DFT results

* YSc2In3Te6 [C2/m]: PET-OMAD-S (machine-learned potential) formation enthalpy -0.88 eV atom⁻¹
* NbSnS₂Se₂ [P3̄m1], tin-site aluminum, 1 of 4 replaced: optB88-vdW (remark: doubtful: it includes the strain energy of another functional's geometry) substitution energy -2.07 eV
* CuFeBr₂I₂ [C2]: DFT-r2SCAN (remark: not the ground state) highest spin moment of any atom 3.695 μ_B
* ZrNb₄VN₆ [R3], neutral nitrogen vacancy (site 1 of 2), 48-atom supercell, referenced to the pure elements: DFT-PBEsol E_f 2.97 eV
* Ge3Si7C2 [P3m1], neutral Ge-on-Si antisite (site 1 of 7), 36-atom cell, from the pure elements: DFT-PBEsol E_f 0.16 eV
* MgTa2Pd9 [P4/mmm]: DFT (LDA) mean density of states in a window of roughly ±0.4 eV centred on E_F 0.490 states/eV per atom
* barium zinc oxysulfide (BaZnOS) [P3m1], (112̄0)-oriented surface, 4.0-Å-thick slab: DFT-r2SCAN E_surf 0.48 J m-2
* ZrNbNiP [P2₁/m], neutral zirconium vacancy, 32-atom supercell: DFT-r2SCAN mean outward displacement of first-shell atoms from the defect site -0.026 Å, displacement d_max of the most displaced host atom 0.136 Å
* Ge₆SnSe₈, neutral germanium vacancy in a sheet, 30-atom supercell: DFT-r2SCAN E_vac − E_VBM 5.50 eV
* In2Ga3P4As [Imm2], (100) surface, 8.0 Å film: MS0 E_vac − E_VBM 5.31 eV
* HfTa₂MoC₄ [C2/m], (010)-oriented surface, 4.7-Å-thick slab: DFT-r2SCAN mean density of states in a window of roughly ±0.2 eV centred on E_F 0.556 states/eV per atom
* CaSn2Te3 [Immm], (010) surface, 9.4 Å film: DFT (LDA) (remark: doubtful: it includes the strain energy of another functional's geometry) E_surf 0.39 J m-2